Computed values

We ran HSE06 hybrid DFT on Cs3CuPdS4 [Cmc21] and found that its calculated bandgap is 1.28 eV.

We ran G0W0 with spin-orbit coupling on Ag₂VO₂(AsO₄) [P-1] and found that its calculated bandgap is 3.15 eV.

When KNaAl₂Te₄ [I422] is calculated with HSE06 hybrid DFT, the calculated bandgap is 2.23 eV.

When RbNaTiO3 [C2/c] is calculated with HSE06 hybrid DFT, the calculated bandgap is 5.32 eV.

When RbYSe₂ [R-3m] is calculated with HSE06 hybrid DFT, the calculated bandgap is 2.77 eV.

We ran DD-r2SCANH with spin-orbit coupling on sodium iodate [Pnma] and found that its calculated bandgap is 6.57 eV.

We ran HSE06 hybrid DFT on 2H-plumbous iodide and found that its calculated bandgap is 2.88 eV. In experiments on PbI2 (P-3m1), the band gap is 2.32 eV (298 K, direct).

When BaCaCl₈ [P-1] is calculated with r2SCAN+rVV10, the calculated bandgap is 2.91 eV.

When Sr₂GeS₄ [P2₁] is calculated with HSE06 hybrid DFT, the calculated bandgap is 3.60 eV.

We ran HSE06 hybrid DFT on CuAuS [Cmme] and found that its calculated bandgap is 2.58 eV.

We ran DD-r2SCANH with spin-orbit coupling on Li2Sr2SbP [P-6m2] and found that its calculated bandgap is 1.75 eV.

We ran HSE06 hybrid DFT on AgAlSnTe4 [I-4] and found that its calculated bandgap is 1.13 eV.

When CuAuI2 [C2/m] is calculated with r2SCAN+rVV10, the calculated bandgap is 1.43 eV.

When CaCu2Al3 [P6/mmm] is calculated with r2SCAN meta-GGA, the calculated bandgap is 0.00 eV.

When scandium(II) iodide [P-3m1] is calculated with r2SCAN+rVV10, the calculated bandgap is 0.00 eV.

We ran HSE06 hybrid DFT on ScSbS3 [Pnma] and found that its calculated bandgap is 1.98 eV.